Calculated properties

1. 2-atom W cluster on the β-Si3N4(10-10) surface terminated by 4.5 NH2 and 4.5 NH per nm², minimum-energy configuration found, non-reacted with the surface: HSE06+D3(BJ)//r2SCAN+rVV10 (remark: the same calculation in r2SCAN+rVV10 missed its lab check; may include a change of the surface itself) average energy per atom needed to remove all atoms of the cluster from the surface to vacuum as free atoms 3.09 eV
2. second intermediate in the aqueous cleavage of the Si-O bond of Si(OH)3-OSiH3 (a cluster model of SiO2) by water, 4 further explicit waters, in pure water, associative path; at this point: adduct: B3LYP-D4/C-PCM Si-O bond distance (bond to the leaving group) 2.006 Å
3. alpha-Al2O3 [R-3c], Ge on Al's site next to a vacancy of O, in its lowest form at each charge: r2SCAN meta-GGA (remark: the supercell may bias an open shell's anisotropy; not checked against measurements) algebraically smallest eigenvalue of Pij, the elastic dipole tensor, in the 0 charge state (positive if the crystal expands) 6.0 eV, second-largest principal component of the elastic dipole tensor for charge state 0 (positive if the defect expands the lattice) 8.5 eV, elastic dipole tensor, max. principal value (q = 0, > 0 for expansion) 11.4 eV
4. zinc-blende AlP [F-43m], Cu on Al's site, charge -2, no free-carrier scattering, 1e20 defects/cm³: PBEsol (partly with r2SCAN force constants) + T-matrix and Boltzmann transport (remark: the same calculation in r2SCAN missed its lab check on dopants that give free carriers; the defect's scattering is probably a little low) κL (300 K, defect IFC perturbation only) 66.7 W/(m K)
5. the reaction CH3OH* + Br* → CH3O* + HBr* on Mo(110): r2SCAN+rVV10//rev-vdW-DF2 (remark: not checked against measurements) reaction energy at infinite separation of the adsorbed species 1.08 eV
6. interstitial H in amorphous Ga-Zn oxide (Ga:Zn = 1:5), 150-atom sample no. 6: HSE06 (relaxed in HSE06) (remark: a learned potential made the glass; the activation energy is too high, to judge by measurements) long-range migration barrier from the lowest-energy site, charge state +1 1.42 eV
7. aluminum and scandium co-doped monoclinic Hf0.5Zr0.5O2 (P21/c) on 3.12% and 3.12% of cation sites respectively, with 1.56% of O sites vacant for charge compensation, no applied stress, one SQS realization with cell contents Hf15Zr15AlScO63: HSE06 hybrid DFT orientationally averaged static dielectric constant, clamped cell 18.1, lowest principal static dielectric constant at constant strain 15.6, median principal value of the static relative permittivity tensor, constant strain 18.9, highest principal static relative permittivity at constant strain 19.7
8. α-quartz SiO2 [No. 154], C_{Si}-Sn_{Si}, charge +1, spin 1/2, about C1 symmetry, nucleus: Si with 4 O at 1.61 to 1.62 Å, 4.16 Å from the atom with the most spin: r2SCAN on HSE06 geometries Voronoi atomic spin population ρ 0.001 electrons
9. NH2 on O-precovered Ru(0001) (7.9 O/nm²), 1.02 nm² of surface per periodic cell: r2SCAN+rVV10//rev-vdW-DF2 (remark: the same calculation in rev-vdW-DF2 missed its lab check on clean surfaces) formation energy with NH3(g) and H2(g) as reference states -0.51 eV, change in adsorption energy relative to the clean surface (positive = weaker binding) 0.30 eV
10. Pca21-phase ZrO2 doped with 12.5% Y and 6.25% Ge (cation-site basis) and containing 3.12% compensating O vacancies (O-site basis), no applied stress, one SQS realization with cell contents Zr26Y4Ge2O62: r2SCAN+rVV10 (remark: the polar phase is strongly distorted) mean Bader charge on Y atoms 2.26 e, mean Bader charge on Zr atoms 2.68 e, mean Bader charge on Ge atoms 2.47 e, mean Bader charge on O atoms -1.35 e
11. threefold-coordinated N with a dangling bond (bonded to two Si and one Al) near Si3N4/Al0.25Ga0.75N interfaces on polar Al0.25Ga0.75N faces, 1.1 Å into the amorphous Si3N4 from interface 1, the metal face, (0001), of Al0.25Ga0.75N against Si3N4: TASK (remark: one site in one model; the glass itself may hold the carrier; the carrier is trapped on other atoms nearby; the same calculation in HSE06 missed its lab check) Et − Ev (0/-1), Al0.25Ga0.75N 0.82 eV
12. non-crystalline In–Ga–Zn oxide with [In]:[Ga]:[Zn] = 1:1:4, O atom (bonded to 2 Ga and 2 Zn at 1.87 to 2.25 Å), non-defective cell, melt-quench realization 2: LAK on r2SCAN geometries (remark: such values missed their lab check; a learned potential made the glass) ¹⁷O quadrupole coupling C_Q (eQV_zz/h) 3.82 MHz
13. aniline adsorbed on bare NiAl(110), undissociated, 1.08 molecules/nm²: vdW-DF2 (remark: the same calculation in r2SCAN+rVV10 missed its lab check) energy of adsorption, negative when adsorption is favorable -0.72 eV
14. 4H-SiC(0001) surface with each topmost Si atom terminated by one H atom, etch step (*C)3SiH + O(g) → (*C)3Si• + OH(g) (O• taking H), computational cell spanning 0.98 nm² in the surface plane: r2SCAN+rVV10 (remark: on the hexagonally stacked one of this polytype's two terraces) pre-reaction highest occupied energy level of the slab with respect to vacuum -6.14 eV, vacuum-aligned LUMO level of the starting slab -3.29 eV
15. SnH4 adsorbed on the bare (111) facet of Cu, coverage 1.14 per nm², reacted: split into SnH2 (on Cu) and 2 × H (on Cu), 2 Sn-H bonds opened: vdW-DF2 minimum Sn-Cu distance between adsorbate Sn and surface Cu 2.69 Å
16. the gas-phase reaction cyclo[C(CH2CH3)(SiCl3)CHCHCHCH] → EtCp + SiCl3: a collision-limit estimate on ωB97M(2)//PBE0-D3(BJ) with Lindemann falloff (remark: not checked against measurements) log k upper limit (base 10, k in s⁻¹) at 300 °C and 100 Pa N2 -8.1
17. an isolated pair of neutral Se and Xe atoms, lowest electronic state found, the interaction energy over the bare nuclei's repulsion: scalar-relativistic r2SCAN (remark: not checked against measurements) interatomic screening function at 0.7 Å separation 0.0241, interatomic screening function at 0.8 Å separation 0.0168, interatomic screening function at 0.9 Å separation 0.0118, interatomic screening function at 1 Å separation 0.00854, interatomic screening function at 1.1 Å separation 0.00632, interatomic screening function at 1.2 Å separation 0.00472
18. aqueous half-reaction [Ir(NH3)3(H2O)3]⁴⁺ + e⁻ ⇌ [Ir(NH3)3(H2O)3]³⁺: ωB97M-V/C-PCM//B3LYP-D4 with no outer waters and a literature proton hydration energy (remark: the same calculation in ωB97M-V/SMD missed its lab check) standard electrode potential vs SHE 3.93 V
19. an O vacancy near the interface of amorphous HfO2 on amorphous InGaZn4O7, 1.8 Å into the amorphous InGaZn4O7 from interface 1, total charge 0, reaction: the O vacancy + H2 → 2 H on its cations: r2SCAN+rVV10 (remark: one path at one site in one model; not checked against measurements) final-state energy, EFS, with the bare neutral site and H2 in the gas phase as the energy zero 0.19 eV
20. 2×1-reconstructed Si(100) slab with both atoms of every dimer singly Cl-terminated, C atom (in CH3; bonded to 3 H, and to Si of the surface) of reacted AlMe3 (split into C2H6AlCl (with Cl from the slab, with no bond to the surface) and CH3 (on Si)), surface concentration Γ = 0.85 nm⁻²: HSE06 ΔSCF on r2SCAN+rVV10 geometries (remark: not checked against measurements; other products may be lower) C 1s binding energy shift relative to C bonded to 3 H and Al in gas-phase trimethylaluminum -0.02 eV
21. gaseous MoOCl(NMe2), name: chloro(dimethylamido)oxomolybdenum: PBE0-D3(BJ)//ωB97X-D3(BJ) (remark: the singlet is spin-contaminated, so the true gap may differ much; a ground state's spin is unsure) singlet energy relative to the triplet (without ZPE) 0.14 eV
22. m-HfO2(010) with TiN(001) top and bottom electrodes, Ti atom (bonded to 1 O at 2.07 Å and 5 N at 2.08 to 2.14 Å; bonded to the added O; in the electrode's outer plane) at interstitial O (2.1 Å into the monoclinic HfO2(010) from the electrode's outer plane) in a stack: r2SCAN ΔSCF (remark: atoms' shifts narrowly missed their lab check; one small model of the interface; the stack has a lower, rebuilt form; includes a wider rearrangement of the stack; atoms move off their sites) Ti 2p3/2 CEBE (zero at EF, scale calibrated to one measured line) 455.40 eV, Ti 2p core-level shift relative to the mean binding energy inside the defect-free electrode 0.31 eV
23. Pt(111) (clean surface), reaction Hf(MeCp)2Me2 → Hf(MeCp)Me2* + MeCp* (Hf(MeCp)2Me2 = dimethylbis(methylcyclopentadienyl)hafnium), surface cell area 1.07 nm², p = 10 Pa: transition-state theory on optB88-vdW//r2SCAN+rVV10 (remark: r2SCAN+rVV10 missed its lab check on sticking probabilities; a higher saddle may lie on the way; a lower, reacted state exists; crowded by its periodic images; its electronic state is in doubt; the saddle may be that of another motion) log10(r_net / s⁻¹) per site at 150 °C, competing reactions neglected 4.1, log10(r_net / s⁻¹) per site at 250 °C, competing reactions neglected 4.1, log10(r_net / s⁻¹) per site at 350 °C, competing reactions neglected 4.0, log10(r_net / s⁻¹) per site at 450 °C, competing reactions neglected 4.0
24. amorphous InGaZnO4 (a-InGaZnO4), O atom (bonded to 2 Ga and 1 Zn; 3.53 Å from the defect) at an O vacancy (charge 0; the missing O was bonded to 1 In and 3 Ga; nearest metals Ga at 1.8 Å, Ga at 2.3 Å, Ga at 2.3 Å, In at 2.4 Å and Ga at 3.6 Å): LAK on r2SCAN geometries (remark: such values missed their lab check; a learned potential made the glass; it may ionize in a larger cell) ¹⁷O quadrupole coupling C_Q (eQV_zz/h) 5.10 MHz
25. non-crystalline In–Ga–Zn oxide with [In]:[Ga]:[Zn] = 2:1:2, O atom (bonded to 2 In and 1 Zn; 2.98 Å from the defect) at interstitial H (charge -1; as a hydroxyl; nearest metals Zn at 2.3 Å, Ga at 2.5 Å, Ga at 2.5 Å, Zn at 2.6 Å and Zn at 2.8 Å): r2SCAN meta-GGA (remark: not checked against measurements; a learned potential made the glass; metals trap two of the electrons, and in HSE06 such forms are almost never as stable as charge +1; without the cell's charged background, about 0.2 eV higher per unit of positive charge; with the core hole its sign may differ) O 1s binding energy shift in the initial-state approximation, relative to the O mean in the pristine film -0.16 eV, O 1s binding energy shift in the initial-state approximation, relative to the same atom without the defect -0.17 eV
26. TaN [No. 187], freestanding 0.72 nm (0001) film, thickness 5 atomic layers, two Ta-terminated surfaces, plus an ordered top-side Cl adlayer, areal density 6.7 at./nm², T = 300 K, I ∥ [11-20]: PBEsol on rescaled r2SCAN geometries (remark: not checked against measurements; a slightly lower magnetic state may exist; the adsorbed atoms are so close that they probably repel and overlap) ballistic conductance per unit width 4.58 G₀/nm, Sharvin conductance per unit cross section GSh/A 0.494 ×10¹⁵ S/m², ballistic conductance per unit area relative to bulk 10.6, fraction of bulk conductivity at the same constant scattering time 9.11
27. non-crystalline In–Ga–Zn oxide with [In]:[Ga]:[Zn] = 4:1:1, Ga atom (bonded to 4 O at 1.82 to 1.93 Å), non-defective cell, melt-quench realization 3: r2SCAN meta-GGA (remark: such values missed their lab check; a learned potential made the glass) ⁷¹Ga NMR quadrupolar coupling parameter C_Q 20.6 MHz, EFG asymmetry parameter η 0.21
28. amorphous In-Ga-Zn oxide (In:Ga:Zn = 3:1:2), In atom (bonded to 6 O at 2.10 to 2.45 Å), defect-free, quenched sample 2: r2SCAN with semicore states (remark: such values missed their lab check, which had only other elements; a learned potential made the glass) ¹¹⁵In NQCC (C_Q) -265 MHz
29. CuAl2 [I4/mcm], N trapped at a vacancy of Cu, N next to 4 Al, including the vacancy's formation, N taken from NH3 with release of H2, removed Cu referred to the pure element: r2SCAN meta-GGA (remark: not checked against measurements) energy of solution ΔE_sol (ZPE not included) 0.44 eV, E_sol (with ZPE) 0.02 eV
30. S–Ir pair (neutral atoms, isolated), most stable electronic state found: scalar-relativistic r2SCAN E(HOMO) at a distance of 1.3 Å -4.49 eV, E(HOMO) at a distance of 1.4 Å -4.53 eV, E(HOMO) at a distance of 1.5 Å -4.67 eV, E(HOMO) at a distance of 1.6 Å -4.87 eV, E(HOMO) at a distance of 1.8 Å -5.73 eV, E(HOMO) at a distance of 2 Å -5.97 eV
31. *Al(CH3)ClI → *Al(CH3)I + *Cl on Al3Ta(110) (Al-terminated): harmonic transition-state theory on optB88-vdW//rev-vdW-DF2 (remark: the same calculation in rev-vdW-DF2 missed its lab check on barriers; no saddle was found on the path) log10 of the forward rate constant in s⁻¹ at 200 °C 8.8, log10 of the forward rate constant in s⁻¹ at 300 °C 9.7, log10 of the forward rate constant in s⁻¹ at 400 °C 10.3, log10 of the reactive uptake coefficient per gas-surface collision at T = 300 °C 0.0
32. the gas-phase abstraction MoO2Cl2 + H → MoO2Cl + HCl: transition-state theory with Eckart tunneling on ωB97M-V//ωB97X-D3(BJ) (remark: not checked against measurements; a lower saddle may exist) log₁₀[k∞(100 °C)/(cm³ molec⁻¹ s⁻¹)] -13.4, log₁₀[k∞(200 °C)/(cm³ molec⁻¹ s⁻¹)] -12.8, log₁₀[k∞(300 °C)/(cm³ molec⁻¹ s⁻¹)] -12.4, log₁₀[k∞(400 °C)/(cm³ molec⁻¹ s⁻¹)] -12.1